DFT results

PET-MAD-S 1.6 (machine-learned potential) predicts that BaLa2ZnSe5 in I4/mcm, no. 140 has an elastic constant C44 of 25.10 GPa, a Poisson's ratio (Hill) of 0.286, a polycrystalline longitudinal elastic wave velocity vl of 3.784 km/s, a vt (polycrystal) of 2.070 km/s and an elastic Debye temperature θD of 227.8 K. PET-MAD-S 1.6+D3(BJ) (machine-learned potential) gives Ga2Al4P3Sb3 in P-4m2, no. 115 an elastic constant C44 of 46.78 GPa, a Poisson's ratio (Hill) of 0.265, an empirically predicted hardness HV of 5.450 GPa, a polycrystalline longitudinal elastic wave velocity vl of 5.288 km/s, a vt (polycrystal) of 2.991 km/s and an elastic Debye temperature θD of 342.4 K. PET-MAD-S 1.6+D3(BJ) (machine-learned potential) predicts that Rb3HCl2 in P-3m1, no. 164 has an elastic constant C44 of 13.77 GPa, a Poisson's ratio (Hill) of 0.256, a polycrystalline longitudinal elastic wave velocity vl of 3.059 km/s, a vt (polycrystal) of 1.752 km/s and an elastic Debye temperature θD of 181.8 K. MACE-MPA-0 (machine-learned potential) gives TiVP in P-62m, no. 189 an elastic constant C44 of 131.4 GPa, a Poisson's ratio (Hill) of 0.266, a polycrystalline longitudinal elastic wave velocity vl of 8.302 km/s, a vt (polycrystal) of 4.685 km/s and an elastic Debye temperature θD of 651.7 K. PET-OMat-S (machine-learned potential) predicts that KHBr2 in R-3m has an elastic constant C44 of 1.20 GPa, a Poisson's ratio (Hill) of 0.411, a polycrystalline longitudinal elastic wave velocity vl of 2.330 km/s, a vt (polycrystal) of 0.905 km/s and an elastic Debye temperature θD of 90.80 K. MACE-MPA-0 (machine-learned potential) predicts that Rb2NaAuO in P4/mmm, no. 123 has an elastic constant C44 of 9.47 GPa, a Poisson's ratio (Hill) of 0.264, a polycrystalline longitudinal elastic wave velocity vl of 2.669 km/s, a vt (polycrystal) of 1.511 km/s and an elastic Debye temperature θD of 162.1 K. PBEsol predicts that La4CuAl in P4/mmm has an elastic constant C44 of 22.01 GPa, a Poisson's ratio (Hill) of 0.273, a polycrystalline longitudinal elastic wave velocity vl of 2.955 km/s, a vt (polycrystal) of 1.652 km/s and an elastic Debye temperature θD of 182.2 K. SevenNet-0+D3(BJ) (machine-learned potential) predicts that BaMgS2O8 in R-3 has an elastic constant C44 of 40.37 GPa, a Poisson's ratio (Hill) of 0.241, a polycrystalline longitudinal elastic wave velocity vl of 5.168 km/s, a vt (polycrystal) of 3.019 km/s and an elastic Debye temperature θD of 426.5 K. PBEsol+SOC gives MgPtSi in F-43m, no. 216 an elastic constant C44 of 30.62 GPa, a Poisson's ratio (Hill) of 0.381, a polycrystalline longitudinal elastic wave velocity vl of 4.537 km/s, a vt (polycrystal) of 1.991 km/s and an elastic Debye temperature θD of 259.3 K. PET-OMAD-S (machine-learned potential) predicts that Cu3Al3SiSe8 in P-4, no. 81 has an elastic constant C44 of 38.36 GPa, a Poisson's ratio (Hill) of 0.301, a polycrystalline longitudinal elastic wave velocity vl of 4.446 km/s, a vt (polycrystal) of 2.373 km/s and an elastic Debye temperature θD of 282.4 K. PET-OMAD-S (machine-learned potential) predicts that La2AgAl7 in P4mm, no. 99 has an elastic constant C44 of 34.19 GPa, a Poisson's ratio (Hill) of 0.306, a polycrystalline longitudinal elastic wave velocity vl of 4.938 km/s, a vt (polycrystal) of 2.609 km/s and an elastic Debye temperature θD of 317.2 K. PET-OMat-S (machine-learned potential) predicts that CsRbCd2P2 in P-3m1, no. 164 has an elastic constant C44 of 11.35 GPa, a Poisson's ratio (Hill) of 0.237, a polycrystalline longitudinal elastic wave velocity vl of 3.374 km/s, a vt (polycrystal) of 1.980 km/s and an elastic Debye temperature θD of 204.9 K.